1. NbYSe4 (C2/c, monoclinic): MACE-MPA-0 (machine-learned potential) cell volume per atom 25.2 Å^3/atom
2. CuNpSbO (P4/nmm, tetragonal), shear strain of +5.4% between the [110] and [001] directions: CHGNet 0.3.0 (machine-learned potential) (remark: doubtful: it relaxed to a cell whose proportions differ from the given one's by over 8%) strain energy 2.292 meV atom⁻¹, shear stress 0.742 GPa